DFT results

Task: estimate the DFT (LDA) result for LaIrIn5 (P4/mmm).
Answer: enthalpy of formation -0.47 eV per atom

Q: What does MACE-MPA-0+D3(BJ) (machine-learned potential) give for Al2BP3 (Imm2)?
A: The enthalpy of formation is -0.35 eV per atom.

Task: estimate the BEEF-vdW result for monoclinic Sn2Sr3BaS8 (C2).
Answer: enthalpy of formation -1.53 eV per atom

Q: What does DFT-PBEsol give for cubic GaCuAuMg (F-43m)?
A: The enthalpy of formation is -0.27 eV per atom.